Calculated properties

## RuAgO$_{4}$ in I4$_{1}$/a, #88
r2SCAN results
mean density of states in a window of roughly ±0.4 eV centred on E$_{F}$: 0.504 states/eV per atom

## In5GeS4 in I4/m
PBEsol results
mean density of states in a window of roughly ±0.4 eV centred on E$_{F}$: 0.257 states/eV per atom

## RuAl3 in P42/mnm, (001) surface, 9.8 Å film
HSEsol results
vacuum work function: 3.85 eV

## RuAsP in P2/m, #10, $\mathrm{Sb_{As}}$, substituted fraction x = 1/8
PBEsol results
substitution energy E$_{sub}$: 0.93 eV

## Y3Pt2AuZn3 in P31m
HSE06 results
mean density of states in a window of roughly ±0.4 eV centred on E$_{F}$: 0.556 states/eV per atom

## Pd4Ag2Cu3 in C2/m, neutral H interstitial, 36-atom cell, from the pure elements
PBEsol results
energy of formation: -0.34 eV

## Y$_{6}$Se$_{2}$S$_{3}$ in C2/m, #12, $\mathrm{La_{Y}}$ (next to 6 S), substituted fraction x = 1/18
HSE06 results
substitution energy E$_{sub}$: -0.23 eV

## Na$_{6}$Ca$_{3}$Ge$_{3}$Se$_{2}$Br$_{16}$ in P1, #1, intermediate pair
r2SCAN0 results
remark: doubtful: it includes the strain energy of another functional's geometry
binding energy E$_{b}$ of the defect pair (negative for attraction): -1.129 eV

## monoclinic Br4 Cl2 Ru1 Tl2 in C2/m, no. 12, (001) surface, 17.5-Å-thick slab
r2SCAN results
maximum local spin moment: 1.415 Bohr magnetons

## Fe2Pt2Ni5, (100) film, about 12 Å thick (on the ordered crystal's own axes), with Pd for the outermost Ni
BEEF-vdW results
total magnetic moment per atom: 0.97 μB per atom

## TlF3 in Pnma, (010) surface, 10.6 Å film
PBEsol results
specific surface energy: 0.17 J m-2

## CuSO$_{4}$, 2D form
r2SCAN results
electron affinity (EA): 6.53 eV

## Cu2SiTe3 in Cc, (010) surface, 18.7 Å film
HISS results
remark: doubtful: it includes the strain energy of another functional's geometry
specific surface energy: 0.58 J m-2

## HfZrCr$_{4}$ in F-43m, #216, $\mathrm{Zr_{Hf}}^{0}$, supercell size: 24 atoms, reference: pure elements
WC results
remark: doubtful: it includes the strain energy of another functional's geometry
energy of formation: 0.16 eV

## Ni$_{6}$Sb in P4/mmm, #123, $\mathrm{Sb_{Ni}}^{0}$ (site 1 of 3), calculated in a cell of 28 atoms
r2SCAN results
mean outward displacement of first-shell atoms from the defect site: 0.077 Å
largest atomic shift in the host crystal: 0.079 Å

## WSTe in R3m, #160, 2D form, 2 layers thick
LDA results
cleavage energy E$_{cl}$: 0.33 J m-2